First-principles data

CaTi2O4-type MgAl2O4, Sb-for-Mg substitution (Sb_Mg), 1 in 10; GW (G0W0@r²SCAN); theoretical width of the largest electronic gap close to EF 2.959 eV; theoretical highest occupied to lowest unoccupied eigenvalue gap 2.833 eV
Sr2AuN (#166), (11-20)-oriented surface, 5.7 Å film; r2SCAN; EA 2.71 eV
CuNiV2O7 (#9); HSEsol; theoretical E_gap 2.89 eV
BiSe2 (#12), two-dimensional crystal, 1 layer; HSE06+D3; theoretical E_gap 1.85 eV
MgLaZn2In (#119); r2SCAN; unit cell dimension a 4.433 Å; lattice parameter c 11.45 Å
B6PAs3Sb2 (#156), Se-for-As substitution (Se_As) (site 1 of 3), 1 in 12; BEEF-vdW (remark: doubtful: it includes the strain energy of another functional's geometry); ΔE_sub 1.70 eV
InAl3P2Sb2 (Cm); rSCAN; hole conductivity effective mass (directional harmonic mean) 0.232 m_e
BaCu2Si (#59), (1 0 0)-oriented surface, 8.3 Å film; r²SCAN+SOC (remark: doubtful); density of states N(E) averaged over approximately EF ± 0.2 eV 0.461 states/eV per atom
ordered In0.4Ga0.4Al0.2As (#119), (1 0 0)-oriented surface, 8.2 Å film; r²SCAN+SOC (remark: doubtful: it includes the strain energy of another functional's geometry); E_surf 0.66 J/m^2
MgSc2SnO6, (10-10) film, about 9 Å thick (on the ordered crystal's own axes), with Al for the outermost Sc; r2SCAN; EA 4.77 eV
antifluorite Mg2Ge (#225); evGW0@r²SCAN; theoretical E_gap 0.50 eV [experimental value: band gap = 0.54 eV (antifluorite, 298 K, indirect)]
ThAsS (#129), (1 0 1)-oriented surface, 14.3 Å film; SG4; workfunction 3.78 eV
Ta8Zn, (110) film, about 14 Å thick, with Ti for the outermost Ta; HISS; theoretical E_gap 0.00 eV
A15 Nb3Ir, Pt-for-Ir substitution (Pt_Ir), 25% Pt; WC; density of states N(E) averaged over approximately EF ± 0.4 eV 0.829 states/eV per atom
Mn6FeCo3Ge6 (P312); r2SCAN; magnetic moment 1.44 μB per atom
Hf2GaC (R-3m), (11-20) surface, 8.1 Å film; r2SCAN; density of states N(E) averaged over approximately EF ± 0.2 eV 0.498 states/eV per atom